DFT results

1. [Ge(C2H4O2)(OH)3]- (solvent: water), trigonal bipyramidal, singlet, ligand bound by 2 alcohol O; ligand, in any protonation state: ethylene glycol: ωB97M-V/SMD//B3LYP-D4 with no outer waters lowest Wiberg bond order from Ge to the ligand's alcohol O 0.55, highest Wiberg bond order from Ge to the ligand's alcohol O 0.65, smallest WBI between Ge and coordinated OH⁻ 0.61, maximum Ge–OH Wiberg bond index 0.68